1. TiNb4 in C2/m, -0.8% uniaxial strain along [100]: r2SCAN meta-GGA density of electronic states g(E) within roughly 0.2 eV on either side of the Fermi level 1.373 states/eV per atom, strain energy 0.554 meV atom⁻¹, uniaxial stress (+ tensile, − compressive) -1.024 GPa
2. C4H8N2O4 in C2/m, No. 12: DD-r2SCANH computed band gap 6.63 eV
3. Fe2Te3Tl in Cmcm, No. 63, parallel magnetic moments: HSE06 hybrid DFT net magnetic moment μ 0.96 μ_B/atom
4. Rb2Al2As2O in C2/m: LAK m_e* 0.37 m₀
5. RbIBr2 in R-3m, +1.2% uniaxial strain along [0001]: MS1 average volume per atom 56.4 Å³/atom
6. CdMn3O4 in Pmmm, No. 47: MACE-MPA-0 (machine-learned potential) (remark: not the ground state) G_H 59.73 GPa, E_VRH 159.6 GPa, isotropic Poisson ratio (VRH) 0.336, speed of sound (longitudinal, polycrystalline) 6.439 km s⁻¹, isotropic aggregate V_S 3.202 km s⁻¹, Debye temperature (elastic) 465.2 K
7. Na2O4SbTl in I-42m, No. 121: LAK reciprocal of the direction-averaged inverse hole effective mass 2.162 m₀
8. Hf2S8TaV in P3m1, No. 156: PBEsol+DMFT largest long-lived d-shell local moment in the paramagnetic state 1.123 μB, largest instantaneous d-shell magnetic moment 2.015 μB, ratio of the quasiparticle effective mass to the band mass 1.952
9. Ba2In2MnO6 in R-3m, No. 166: DFT-LDA largest single-site spin moment (m_max) 2.718 μB
10. ClHHfS in R3m, No. 160: rVV10 computed band gap 2.26 eV
11. S in C2/c, -1.5% biaxial strain in the (100) plane: r2SCAN+D3(BJ) computed band gap 2.26 eV [observed: unstrained S (Fddd): band gap 2.5 eV]
12. CoS4Ti2 in C2/m, No. 12, at p = 2 GPa: r2SCAN meta-GGA first-shell Ti bond distance (max.) 2.470 Å, relative volume variation -1.800 %